| compound | system | functional | remark | ²⁹Si Fermi contact term [MHz] | ²⁹Si anisotropic hyperfine parameter b (with A∥ = a + 2b) [MHz] |
|---|---|---|---|---|---|
| 4H-SiC | substitutional Be on the Si site complexed with substitutional B on the Si site, 4H polytype, charge 0, spin 1/2, on the hexagonal site of Si and the hexagonal site of Si, about C1 symmetry, nucleus: Si with 4 C at 1.87 to 1.90 Å, 1.87 Å from the atom with the most spin | DD-PBE0 on HSE06 geometries | the cell is far too small for this state; the isotropic part lacks core polarization | 8.78 | -0.50 |